First-principles data

Task: estimate the PBEsol result for rhombohedral VWTi₂C₄ (space group No. 166).
Answer: electronic DOS in a window of about ±0.2 eV centered on the Fermi energy 0.380 states/eV per atom

Q: What does MACE-MPA-0 (machine-learned potential) give for cubic Y₄P₃Bi (space group No. 221)?
A: The volume is 25.1 A^3/atom.

Q: What does r²SCAN give for BaSrMnZn2As2O2 (space group I4mm) (+1% biaxial strain in the (001) plane, other dimensions held)?
A: The electronic DOS in a window of about ±0.2 eV centered on the Fermi energy is 0.055 states/eV per atom, the spin polarization around the Fermi energy is 42.32 %, the maximum atom-resolved spin moment is 4.358 μB, the strain energy per atom is 2.395 meV per atom and the mean in-plane stress (negative in compression) is 2.089 GPa.

Q: What does PBEsol give for orthorhombic AgFe₂SbTe₄ (space group No. 39)?
A: The longest Fe–X distance (X = first-shell neighbor) is 2.541 Å.